Bi2RuAlO6 in Pmm2 by PET-OMat-S (machine-learned potential) -> lowest optical phonon frequency at Γ (imaginary shown as negative) -95.50 1/cm
Mg6ZnO7 in R-3m, +1.6% uniaxial strain along [0001] by PET-OMAD-S+D3(BJ) (machine-learned potential) -> V/N 9.3 Å³ per atom